Computed values

r²SCAN gives BaHfN2 (P63/mmc) a bulk modulus of 156 GPa.
GGA-PBEsol gives TiAu2Cd (Fm-3m) a bulk modulus of 147 GPa.